compound	space group	case	functional	remark	result	experiment
NaLiTiMoO6	R3, #146	-	revPBE	-	electron band mass 1.41 m₀	-
MoSeTe	-	neutral V_Te defect (site 2 of 2) in a sheet, 36-atom simulation cell, with respect to the elemental phases	r2SCAN+D3(BJ)-ATM	doubtful: it includes the strain energy of another functional's geometry	E_form 1.79 eV	-
SnSi5Ge5C	Pm, #6	Sb_Si defect (site 1 of 5), substituted fraction x = 1/10	PBEsol	-	energy of substitution -0.25 eV	-
Pt2Si	I4/mmm	(101) surface, 9.8 Å film	PBE	-	electron work function 4.93 eV	Pt2Si (I4/mmm): work function 5.6 eV (approximate mid-value of reported values)
(100) NbSiAs surface	P4/nmm, #129	5.2 Å thick layer	PBEsol	-	DOS within ~0.2 eV of E_F 0.821 states/eV per atom	-
NiZrF6	Fm-3m, #225	In_Ni defect, substituted fraction x = 1/4	PBE	-	unit cell dimension a 8.119 angstrom; average distance from the dopant site to its 6 nearest neighbors 2.096 angstrom; relative variation of the volume per atom 1.572 %	-
(100) In2SbAs surface	P-4m2, #115	20.4 Å thick layer	PBE	-	electron affinity 4.45 eV	-
Mo2S2SeTe	P3m1, #156	neutral V_Te defect, 24-atom simulation cell, with respect to the elemental phases	LDA	doubtful: it includes the strain energy of another functional's geometry	E_form 2.02 eV	-
NbTa2VSe8	P-1, #2	-	r2SCAN	not the ground state	average volume per atom 22.2 Å³/atom	-
(0001) InCu3O2 surface	R-3m, #166	6.5 Å thick layer	PBE	-	mean nearest-neighbour distance 1.945 angstrom; height difference between the highest and lowest nuclei in the film 4.113 angstrom; minimum atomic pair distance r_min 1.853 angstrom	-
In3Ga2PAs4	Cm, #8	-	PBE	-	unit cell dimension a 7.316 angstrom; lattice constant b 4.224 angstrom; lattice parameter c 17.42 angstrom	-
HfTiN2	P4/nmm	(100) surface, 7.8 Å film	PET-OMAD-S (machine-learned potential)	-	surface energy per unit area 2.79 J m⁻²	-